When a 4-atom Pt cluster on β-Si3N4(10-10) with 4.5 NH2 and 4.5 NH per nm² (lowest heaped or upright form) is calculated with r2SCAN+rVV10, the shortest Pt-Pt distance in the cluster is 2.42 Å, the d_min to surface N is 2.10 Å, the qB(cluster) is -0.45 e, the Σm_Hirshfeld over the cluster atoms (spin only) is 0.0 μ_B and the E_adh (vs. isolated cluster at its as-adsorbed geometry, positive if bound) is 5.53 eV.